DFT results

cotunnite-type CaF₂, Rh_Ca, 1/8 substitution; HSE06 hybrid DFT; computed widest gap near the Fermi level: 3.773 eV; computed gap between filled and empty levels: 3.773 eV; net spin moment of the cell: 3 μB; largest spin moment on one atom: 2.416 μB; vs measured: undoped CaF2 (Fm-3m): band gap 12.2 eV
InGa₇P₅As₃ in Pm, Si_Ga (site 2 of 7), 1/28 substitution; HSE06 hybrid DFT; computed widest gap near the Fermi level: 1.522 eV; computed gap between filled and empty levels: 0.000 eV